DFT results

tetragonal CuBi₂TiO₆ (copper bismuth titanium oxide) [P4mm, tetragonal] by PBE+D3(BJ) → net magnetization 0.1 Bohr magnetons per atom
monoclinic VPtTe₄ (vanadium platinum telluride) [P2/m, monoclinic], +2.25% shear deformation between [100] and [010] by PBE+D3(BJ) → net magnetization 0.3 Bohr magnetons per atom
Hf2CoNi3Si4 [C222], -3% uniaxial strain along [100] by PBEsol → net magnetization 0.0 Bohr magnetons per atom
SrRuO3 [Pm-3m], on the lattice of SrFeO3 by PBE → net magnetization 0.2 Bohr magnetons per atom [experiment: unstrained SrRuO3 (GdFeO3-type orthorhombic perovskite, Pnma): saturation moment per atom 0.32 μB (approximate)]